{"compound": "Ba2TaO3N", "space_group": "Cmcm", "method": "r²SCAN", "mean Bader charge (Ba) [e]": 1.52, "mean Bader charge (Ta) [e]": 2.80, "mean Bader charge (O) [e]": -1.40, "mean Bader charge (N) [e]": -1.65}